am-HfO<sub>2</sub> with 6.7 F per nm² of surface, ligand transfer F* + AlCl(CH3)2 → CH3* + AlFCl(CH3), which hands CH3 to a top Hf atom (originally bonded to 5 F and 1 O), 1.19 nm² surface cell by RPBE//r2SCAN+rVV10 (remark: not checked against measurements; one patch of a glass that a learned potential made; the surface is metastable, as it has a lower form) -> energy of the most strongly bound state found (relative to the separated reactants) -0.46 eV, reaction energy (from the most strongly bound state found to the separated products) 0.90 eV
HfF<sub>4</sub>(100) slab, ligand transfer F* + SiCl(CH3)3 → Cl* + SiF(CH3)3, which hands Cl to a top Hf atom (originally bonded to 6 F), 1.52 nm² surface cell by RPBE//r2SCAN+rVV10 (remark: not checked against measurements) -> energy of the most strongly bound state found (relative to the separated reactants) -0.07 eV, reaction energy (from the most strongly bound state found to the separated products) 0.08 eV
GaF<sub>3</sub>(01-12) (5-fold-coordinated site), ligand transfer F* + SiCl3(CH3) → Cl* + SiFCl2(CH3), which hands Cl to a top Ga atom (originally bonded to 5 F), 2.01 nm² surface cell by ωB97M-V//r2SCAN+rVV10 (remark: not checked against measurements) -> energy of the most strongly bound state found (relative to the separated reactants) -1.59 eV
α-AlF3(01-12) at its fivefold site, ligand transfer F* + GaCl3 → Cl* + GaFCl2, which hands Cl to a top Al atom (originally bonded to 5 F), 1.92 nm² cell by rev-vdW-DF2//r2SCAN+rVV10 (remark: not checked against measurements) -> energy of the most strongly bound state found (relative to the separated reactants) -1.58 eV
fluorinated wurtzite ZnO (10-10) surface with an F coverage of 11.9 nm⁻², ligand transfer F* + Zn(C2H5)2 → C2H5* + ZnF(C2H5), which hands C2H5 to a top Zn atom (originally bonded to 4 F and 1 O), 1.34 nm² surface cell by RPBE//r2SCAN+rVV10 (remark: not checked against measurements; the surface is metastable, as it has a lower form) -> energy of the most strongly bound state found (relative to the separated reactants) 0.40 eV
ZnF<sub>2</sub>(110) surface with one added formula unit of ZnF<sub>2</sub>, ligand transfer F* + Hhfac → hfac* + HF, which hands hfac to the added Zn atom (originally bonded to 5 F), 1.65 nm² surface cell by r2SCAN+rVV10 (remark: not checked against measurements) -> energy of the most strongly bound state found (relative to the separated reactants) -2.13 eV, reaction energy (from the most strongly bound state found to the separated products) 1.16 eV
β-ZrF<sub>4</sub> (-111) surface, ligand transfer F* + Ga(NMe2)3 → NMe2* + GaF(NMe2)2, which hands NMe2 to a top Zr atom (originally bonded to 6 F), 1.80 nm² surface cell by r2SCAN+rVV10 (remark: not checked against measurements) -> energy of the most strongly bound state found (relative to the separated reactants) -2.05 eV, reaction energy (from the most strongly bound state found to the separated products) 2.13 eV
(010) surface of fluorinated β-Ga<sub>2</sub>O<sub>3</sub>, 11.6 F atoms/nm², ligand transfer F* + AlCl(CH3)2 → Cl* + AlF(CH3)2, which hands Cl to a top Ga atom (originally bonded to 3 F and 2 O; already with 1 Cl in place of as many F), 1.37 nm² surface cell by ωB97M-V//r2SCAN+rVV10 (remark: not checked against measurements; the surface is metastable, as it has a lower form) -> energy of the most strongly bound state found (relative to the separated reactants) -2.92 eV
fluorinated α-Al<sub>2</sub>O<sub>3</sub>(0001), θ(F) = 10.2 nm⁻², ligand transfer F* + B(CH3)3 → CH3* + BF(CH3)2, which hands CH3 to a top Al atom (originally bonded to 2 O and 2 F), 1.37 nm² surface cell by RPBE//r2SCAN+rVV10 (remark: not checked against measurements; the starting site has a lower form) -> energy of the most strongly bound state found (relative to the separated reactants) 0.11 eV, reaction energy (from the most strongly bound state found to the separated products) -0.01 eV
F-covered monoclinic ZrO<sub>2</sub>(-111), 18.0 F atoms/nm², ligand transfer F* + AlCl(CH3)2 → Cl* + AlF(CH3)2, which hands Cl to a top Zr atom (originally bonded to 5 F and 3 O; already with 2 Cl in place of as many F), 1.33 nm² surface cell by rev-vdW-DF2//r2SCAN+rVV10 (remark: not checked against measurements; the starting surface has a lower form; the surface is metastable, as it has a lower form) -> energy of the most strongly bound state found (relative to the separated reactants) -1.46 eV
ScF3(100) at its fivefold site, ligand transfer F* + SiCl4 → Cl* + SiFCl3, which hands Cl to a top Sc atom (originally bonded to 5 F), 1.62 nm² cell by rev-vdW-DF2//r2SCAN+rVV10 (remark: not checked against measurements) -> energy of the most strongly bound state found (relative to the separated reactants) -1.04 eV, reaction energy (from the most strongly bound state found to the separated products) 0.69 eV
amorphous-state AlOF, ligand transfer F* + SiCl(CH3)3 → Cl* + SiF(CH3)3, which hands Cl to a top Al atom (originally bonded to 4 F and 2 O), 1.39 nm² surface cell by HSE06-D3(BJ)//r2SCAN+rVV10 (remark: not checked against measurements; one site of one small amorphous model; the starting site has a lower form) -> energy of the most strongly bound state found (relative to the separated reactants) -1.55 eV, reaction energy (from the most strongly bound state found to the separated products) 1.44 eV